DFT results

1. RbBeAs in P6$_{3}$/mmc, no. 194: r2SCAN+rVV10, averaged at 300 K mean hole mass 0.534 mₑ
2. CrSBr in F-43m, no. 216: r2SCAN+rVV10, averaged at 300 K mean hole mass 4.78 mₑ
3. Hg2UO4 in P2/m: r2SCAN+D4, averaged at 300 K mean hole mass 2.55 mₑ
4. CuSi$_{2}$P$_{3}$ in Cc, no. 9: a calculation of effective masses (r2SCAN on HSE06+D3's structure, without spin-orbit coupling) mean hole mass 0.59 mₑ, density-of-states mass of the electrons 0.70 mₑ, electron mass in the lightest direction 0.18 mₑ, electron mass in the heaviest direction 3.69 mₑ, electrons' distance to the next band at their edge 0.76 eV, density-of-states mass of the holes 1.19 mₑ
5. Li2HfN2 in P-3m1: PBEsol, averaged at 300 K mean hole mass 0.57 mₑ
6. α-Cd$_{3}$TeO$_{6}$: r2SCAN+rVV10, averaged at 300 K mean hole mass 2.95 mₑ
7. wurtzite-derived orthorhombic ZnSnN$_{2}$ in Pna2$_{1}$, no. 33: r2SCAN+rVV10, averaged at 300 K mean hole mass 1.31 mₑ
8. ScAl3C3 in P63/mmc: r2SCAN+rVV10, averaged at 300 K mean hole mass 0.36 mₑ
9. Cu$_{3}$Ga$_{4}$AsSe$_{6}$ in R3, no. 146: r2SCAN, averaged at 300 K mean hole mass 0.77 mₑ
10. KCaI3 in Cmcm: r2SCAN+rVV10, averaged at 300 K mean hole mass 1.69 mₑ
11. LaTaON$_{2}$ in Imma, no. 74: a calculation of effective masses (r2SCAN on HSE06's structure, without spin-orbit coupling) mean hole mass 1.41 mₑ, density-of-states mass of the electrons 0.53 mₑ, electron mass in the lightest direction 0.14 mₑ, electron mass in the heaviest direction 4.17 mₑ, electrons' distance to the next band at their edge 0.12 eV, density-of-states mass of the holes 1.92 mₑ
12. hexagonal GaS: r2SCAN+rVV10, averaged at 300 K mean hole mass 0.54 mₑ